DFT results

Task: estimate the r2SCAN meta-GGA result for Ba3Cu4P4 (P-3m1).
Answer: Ba 5p PDOS per atom integrated over occupied states 6.0, normalized first moment of the occupied Ba 5p projected density of states about E_F -13.48 eV, Cu 3d PDOS per atom integrated over occupied states 9.7, normalized first moment of the occupied Cu 3d projected density of states about E_F -3.04 eV, P 3p PDOS per atom integrated over occupied states 4.5 and normalized first moment of the occupied P 3p projected density of states about E_F -2.72 eV